Simulation summary

ωB97X-D3(BJ) predicts that gaseous TaCl5(PH3)⁺ (doublet, in loosely held pieces, cation of: pentachloro(phosphine)tantalum) (remark: DFT may falsely share the charge between the ion's pieces) has a shortest tantalum–chlorine distance of 2.233 angstrom and a tantalum–phosphorus distance of 4.197 angstrom.